First-principles data

compound, functional, result
silicon containing 10^19.3 boron atoms per cm³ and grown at 900 °C, VASP (PBEsol), log10 of the holes per cm³ 19.30; acceptor level 0.0263 eV; log10 of the solubility per cm³ 19.70; supersaturation -0.109 eV
"WS2 containing 10^20.46 Nb atoms/cm³, grown at 1100 °C and anion richness 0.85 (0 = anion-poor, 1 = anion-rich)", VASP (PBEsol with hybrid band edges), log10 of the holes per cm³ 20.46; supersaturation -0.0526 eV
silicon containing 10^19.4 boron atoms per cm³ and grown at 900 °C, VASP (PBEsol with hybrid band edges), log10 of the holes per cm³ 19.40; acceptor level 0.0274 eV; supersaturation 0.0196 eV
4H-SiC crystal grown at 1350 °C (anion share 1) with Al incorporated at 10^18.1 cm⁻³, HSE06 defect energies in mass action, log10 of the holes per cm³ 17.12; log10 of the compensating charge per cm³ 12.11; supersaturation -0.525 eV